Computed values

Si(111) with 100% of its topmost atoms present as Si–H (one H each), band of the antisymmetric Hf-Cl stretch of Cl bonded to Hf (2 modes per cell) at the reacting site after the step Si-H* + HfCl4 → Si-HfCl3* + HCl, in-plane cell area of 1.2 nm² by r2SCAN+rVV10 (remark: not checked against measurements; this method's intensities are noisy on Si and Ge, and weak ones by twofold or more; the product may have lower forms) -> IR intensity per cell with the field normal to the surface 0.0 km/mol
α-cristobalite SiO2(101) slab bearing 4.9 single silanols (≡Si-OH) per square nanometer of surface, band of the O-H stretch of OH bonded to Mo (one mode per cell) at the reacting site after the step O-MoCl4* + H2O + H2O → O-MoCl3(OH)* + HCl + H2O (earlier: MoCl5 binds at O-H and loses Cl as HCl), in-plane cell area of 1.6 nm² by rev-vdW-DF2 (remark: not checked against measurements; the product may have lower forms) -> IR intensity per cell with the field normal to the surface 7.9 km/mol